At the r²SCAN level, orthorhombic Ta<sub>14</sub>WRu (space group #65) shows a resistivity × MFP, worst axis of 13.8 ×10⁻¹⁶ Ω m².
At the r²SCAN level, Sc2Ir3Al (space group P63/mmc) shows a resistivity × MFP, worst axis of 25.7 ×10⁻¹⁶ Ω m².
At the r²SCAN level, TiPdBi (space group I4/mmm) shows a resistivity × MFP, worst axis of 27.8 ×10⁻¹⁶ Ω m² and a current spin polarization of -22 %.
At the r²SCAN level, tetragonal Ca<sub>2</sub>HfPt<sub>4</sub>Si<sub>3</sub> (space group #115) shows a resistivity × MFP, worst axis of 24.2 ×10⁻¹⁶ Ω m².